DFT results

Crystal, Case, Theory, Remark, Result
"TiN (100), bare", "reaction WCl5 → WCl4* + Cl* at a full inhibitor layer of bis(dimethylamino)dimethylsilane (bound by SiMe2(NMe2)2 → SiC4H12N* + C2H6N*; 1.1 per nm²), in-plane cell area 1.78 nm²", rev-vdW-DF2//r²SCAN+rVV10, not checked against measurements; its electronic state is in doubt, reaction energy (from the separated reactants to the adsorbed products) -1.78 eV
α-cristobalite SiO2(101) with 4.9 single silanols per nm², "reaction O-H* + Hf(MeCp)2Me(OMe) → O-Hf(MeCp)2Me* + MeOH (Hf(MeCp)2Me(OMe) = methoxo(methyl)bis(methylcyclopentadienyl)hafnium), 1.63 nm² cell", optB88-vdW//r²SCAN+rVV10, not checked against measurements, reaction energy (from the separated reactants to the adsorbed products) -1.71 eV; reaction energy (from the separated reactants to the separated products) -0.93 eV; desorption energy of the gaseous product 0.78 eV
amorphous HfO2 with 6.7 OH/nm², "reaction Hf(NMe2)4 → HfC8H24N4(H)* (in which the surface's O-H bond parts, with what it took from the surface in brackets; Hf(NMe2)4 = tetrakis(dimethylamido)hafnium) at a full inhibitor layer of isopropanol (bound by iPrOH + OH* → C3H7O* + H2O; 5.0 per nm²), in-plane cell area 1.19 nm²", r²SCAN+rVV10, "not checked against measurements; a product has no bond to the surface, and might desorb; one patch of a glass that a learned potential made", reaction energy (from the separated reactants to the adsorbed products) 0.57 eV
"hydroxylated monoclinic ZrO2(-111), with 4.5 bridging OH per nm²", "reaction [C2H5O]* + MoCl5 → Cl* + [C2H5O]MoCl4 at a full inhibitor layer of ethanol (bound by EtOH + OH* → C2H5O* + H2O; 4.5 per nm²), 1.33 nm² cell", optB88-vdW//r²SCAN+rVV10, not checked against measurements, reaction energy (from the separated reactants to the separated products) -0.45 eV
"NH2/NH-terminated amorphous Si3N4 (4.3 NH2/nm², 4.3 NH/nm²)", "reaction [C8H17O3P]H* + Hf(NMe2)4 → [C8H17O3P]Hf(NMe2)3* + HNMe2 (Hf(NMe2)4 = tetrakis(dimethylamido)hafnium) at a full inhibitor layer of octylphosphonic acid (bound by OctPO3H2 + NH2* → PC8H18O3* + NH3; 4.3 per nm²), less one molecule per cell,, in-plane cell area 1.16 nm²", optB88-vdW//r²SCAN+rVV10, not checked against measurements; its edge-sharing tetrahedra may be unusually reactive; one patch of a glass that a learned potential made; the reference layer relaxed to a lower form; the slab has a lower form, reaction energy (from the separated reactants to the adsorbed products) -0.55 eV; reaction energy (from the separated reactants to the separated products) 0.19 eV
H/Ge(100)-(2×1) at one H per dimer atom, "reaction Ge-H* + Ru(EtCp)2 → Ge-Ru(EtCp)* + EtCpH (Ru(EtCp)2 = bis(ethylcyclopentadienyl)ruthenium), in-plane cell area 1.28 nm²", r²SCAN+rVV10, not checked against measurements, reaction energy (from the separated reactants to the adsorbed products) 0.64 eV; reaction energy (from the separated reactants to the separated products) 1.89 eV; desorption energy of the gaseous product 1.25 eV
amorphous Al2O3 with 7.2 OH/nm², "reaction MoCl5 → MoCl4* + Cl* at a full inhibitor layer of octylphosphonic acid (bound by OctPO3H2 → OctPO3H2*; 4.5 per nm²), less one molecule per cell,, in-plane cell area 1.11 nm²", rev-vdW-DF2//r²SCAN+rVV10, "not checked against measurements; a product has no bond to the surface, and might desorb; a surface atom is drawn up, over an unknown barrier; one patch of a glass that a learned potential made; the reference layer relaxed to a lower form; the slab has a lower form", reaction energy (from the separated reactants to the adsorbed products) -0.88 eV
chlorine-passivated Si0.5Ge0.5(100)-(2×1) surface with a single Cl on every dimer atom, "reaction SiH3Cl → SiH3* + Cl* (opening one of the surface's Si-Ge bonds), in-plane cell area 1.22 nm²", rev-vdW-DF2//r²SCAN+rVV10, not checked against measurements; one random arrangement of the alloy, reaction energy (from the separated reactants to the adsorbed products) 1.01 eV